DFT results

We ran r2SCAN+rVV10 on Al<sub>2</sub>GeTe<sub>2</sub> (P3m1) and found that its total magnetic moment per atom is 0.00 Bohr magnetons per atom. When Tl<sub>2</sub>Ho<sub>5</sub>In(AsO<sub>4</sub>)<sub>8</sub> (Pmm2) is calculated with HSE (remark: 4f levels left out), the calculated E<sub>g</sub>^SOC is 3.92 eV.